First-principles data

formula & space group & case & method & substitution energy [eV] \\
\hline
Ag2ZnGeSe4 & I-4 & Cl substituting for Se, 1 in 16 & HSE06 hybrid DFT & 0.26 \\
rock-salt YN & - & cerium substituting for yttrium (Ce(Y)), site fraction 1/16 & r2SCAN meta-GGA & 0.56 \\